Calculated properties

## tetragonal Ga₂Te₅ (I4/m), Ag_Ga center, substituted fraction x = 1/8
HSE06 results
remark: doubtful: it includes the strain energy of another functional's geometry
ΔE_sub: 2.3 eV